Simulation summary

trigonal MgZr$_{5}$Ru$_{6}$ (P$\bar{3}$m1) by r2SCAN → density 8.90 g/cm³, energy above competing phases -23 meV/atom, cohesive energy 6.30 eV/atom, states at Fermi level 0.34 per eV per atom